Formula  Space group  Method  Electron band mass [m_e]
RbCuMgCl6  C2  r²SCAN+rVV10  3.50
K3IrO4  I4/mmm  r2SCAN meta-GGA  1.60